Simulation summary

Crystal, Symmetry, Case, Functional, Remark, Overall reaction energy per atom removed [eV]
bulk ZnF2 crystal, P42/mnm, etch reaction ZnF2(s) + Htfac(g) → ZnF(tfac)(g) + HF(g) (tfac = trifluoroacetylacetonate), ωB97M-V//r2SCAN+rVV10, only r2SCAN+rVV10 has a lab check's verdict, 2.18
clean (0001)-oriented α-Al2O3 slab, -, "reaction Al* + 3 iPrOH(g) → Al vacancy holding 3 H + Al(OiPr)3(g) at a top Al atom (originally bonded to 3 O), A = 1.37 nm² per surface cell", RPBE//r2SCAN+rVV10, r2SCAN+rVV10 missed its lab check on which materials etch, -0.10
bare bixbyite-type Y2O3(111), -, "reaction Y* + 3 HCl(g) + en(g) → Y vacancy holding 3 H + YCl3(en)(g) (en = ethylenediamine) at a top Y atom (originally bonded to 5 O), A = 1.94 nm² per surface cell", RPBE//r2SCAN+rVV10, not checked against measurements, -2.48
bulk InF3, R-3c, etch reaction InF3(s) + 3 Hdmae(g) → In(dmae)3(g) + 3 HF(g) (dmae = 2-dimethylaminoethoxide), r2SCAN+rVV10, -, 2.72
CaF2(111) slab, -, "reaction Ca* + 2 F* + CO(g) → Ca vacancy + CaF2(CO)(g) at a top Ca atom (originally bonded to 7 F), A = 1.52 nm² per surface cell", rev-vdW-DF2//r2SCAN+rVV10, not checked against measurements, 5.57
CrF3(01-12) at its fivefold site, -, "reaction Cr* + 3 F* + SiCl4(g) → Cr vacancy + CrF2Cl(g) + SiFCl3(g) at a top Cr atom (originally bonded to 5 F), 1.27 nm² cell", rev-vdW-DF2//r2SCAN+rVV10, r2SCAN+rVV10 missed its lab check on which materials etch; includes a rearrangement of the surface; its electronic state is in doubt, 4.16
SnF4(001) slab, -, "reaction Sn* + 4 F* + 4 SiBr4(g) → Sn vacancy + SnBr4(g) + 4 SiFBr3(g) at a top Sn atom (originally bonded to 6 F), A = 1.65 nm² per surface cell", r2SCAN+rVV10, this method missed its lab check on which materials etch, 0.21
bulk SnO2 crystal, P42/mnm, etch reaction SnO2(s) + 4 CF3COOH(g) → Sn(CF3COO)4(g) + 2 H2O(g), HSE06-D3(BJ)//r2SCAN+rVV10, only r2SCAN+rVV10 has a lab check's verdict, 0.94
bulk ZrF4, C2/c, etch reaction ZrF4(s) + H2O(g) → ZrF3(OH)(g) + HF(g), RPBE//r2SCAN+rVV10, only r2SCAN+rVV10 has a lab check's verdict, 0.94
(11-20) facet of α-AlF3, -, "reaction Al* + 3 F* + 2 pyridine(g) → Al vacancy + AlF3(py)2(g) (py = pyridine) at a top Al atom (originally bonded to 5 F), A = 1.39 nm² per surface cell", HSE06-D3(BJ)//r2SCAN+rVV10, not checked against measurements, 1.17
amorphous SiO2 (1.4 free OH per nm²), -, "reaction Si* + 4 CH3OH(g) → Si vacancy holding 4 H + Si(OCH3)4(g) at a top Si atom (originally bonded to 4 O), A = 1.45 nm² per surface cell", HSE06-D3(BJ)//r2SCAN+rVV10, "r2SCAN+rVV10 missed its lab check on which materials etch; a state may be metastable; another Si also takes a fifth neighbour, which the equation doesn't show; one patch of a glass that a learned potential made; the site is in a strained three-membered ring; the surface is metastable, as it has a lower form", -2.43
"fluorinated m-HfO2(-111), F areal density 18.3 × 10¹⁴ cm⁻²", -, "reaction Hf* + 4 F* + 3 SiBr4(g) → Hf vacancy + HfFBr3(g) + 3 SiFBr3(g) at a top Hf atom (originally bonded to 6 F; already out on the surface, 6.3 Å from its lattice site), restructured surface, 1.31 nm² supercell", r2SCAN+rVV10, "this method missed its lab check on which materials etch; the surface has many rebuilt forms, and lower ones may exist; the surface is metastable, as it has a lower form", 1.51
MgCl2(10-14), -, "reaction Mg* + 2 Cl* + 2 Hacnac(g) → Mg vacancy + Mg(acnac)2(g) + 2 HCl(g) (acnac = 4-iminopent-2-en-2-olate) at a top Mg atom (originally bonded to 5 Cl), 1.56 nm² cell", ωB97M-V//r2SCAN+rVV10, r2SCAN+rVV10 missed its lab check on which materials etch, 2.85
bare bixbyite Sc2O3(111), -, "reaction Sc* + 3 H(Me2amd)(g) → Sc vacancy holding 3 H + Sc(Me2amd)3(g) (Me2amd = N,N'-dimethylacetamidinate) at a top Sc atom (originally bonded to 5 O), 1.67 nm² cell", rev-vdW-DF2//r2SCAN+rVV10, r2SCAN+rVV10 missed its lab check on which materials etch, 0.88
ScF3(100) surface at its five-coordinated site, -, "reaction Sc* + 3 F* + 3 Ga(NMe2)3(g) → Sc vacancy + Sc(NMe2)3(g) + 3 GaF(NMe2)2(g) at a top Sc atom (originally bonded to 5 F), A = 1.62 nm² per surface cell", RPBE//r2SCAN+rVV10, r2SCAN+rVV10 missed its lab check on which materials etch; includes a rearrangement of the surface; the vacancy's form may be peculiar to r2SCAN+rVV10, 6.18
bulk CdF2 crystal, Fm-3m, etch reaction CdF2(s) + HNMe2(g) → CdF(NMe2)(g) + HF(g), r2SCAN+rVV10, -, 3.89
bulk CoCl2 crystal, R-3m, etch reaction CoCl2(s) + 2 H2O(g) → Co(OH)2(g) + 2 HCl(g), HSE06-D3(BJ)//r2SCAN+rVV10, only r2SCAN+rVV10 has a lab check's verdict, 4.15
GaF3(01-12) surface at a six-coordinate site, -, "reaction Ga* + 3 F* + 3 Zn(C2H5)2(g) → Ga vacancy + Ga(C2H5)3(g) + 3 ZnF(C2H5)(g) at a top Ga atom (originally bonded to 6 F), A = 2.01 nm² per surface cell", RPBE//r2SCAN+rVV10, r2SCAN+rVV10 missed its lab check on which materials etch, 1.37
bulk SrF2 crystal, Fm-3m, etch reaction SrF2(s) + 2 pyridine(g) → SrF2(py)2(g) (py = pyridine), ωB97M-V//r2SCAN+rVV10, only r2SCAN+rVV10 has a lab check's verdict, 2.79
bulk PbF2 crystal, Fm-3m, etch reaction PbF2(s) + 2 HNMe2(g) → Pb(NMe2)2(g) + 2 HF(g), r2SCAN+rVV10, -, 4.31
bulk CuBr crystal, F-43m, etch reaction CuBr(s) + Hhfac(g) → Cu(hfac)(g) + HBr(g), HSE06-D3(BJ)//r2SCAN+rVV10, only r2SCAN+rVV10 has a lab check's verdict, 2.97
NiF2(110) slab, -, "reaction Ni* + 2 F* + 2 HNMe2(g) → Ni vacancy + Ni(NMe2)2(g) + 2 HF(g) at a top Ni atom (originally bonded to 5 F), A = 1.20 nm² per surface cell", ωB97M-V//r2SCAN+rVV10, r2SCAN+rVV10 missed its lab check on which materials etch; its electronic state is in doubt, 6.68
MgF2(110) slab, -, "reaction Mg* + 2 F* + N2H4(g) → Mg vacancy + MgF2(N2H4)(g) at a top Mg atom (originally bonded to 5 F), A = 1.58 nm² per surface cell", RPBE//r2SCAN+rVV10, not checked against measurements, 3.29
FeF3(01-12) surface at its five-coordinated site, -, "reaction Fe* + 3 F* + 2 Hacac(g) → Fe vacancy + FeF(acac)2(g) + 2 HF(g) at a top Fe atom (originally bonded to 5 F), A = 1.33 nm² per surface cell", rev-vdW-DF2//r2SCAN+rVV10, r2SCAN+rVV10 missed its lab check on which materials etch, 2.93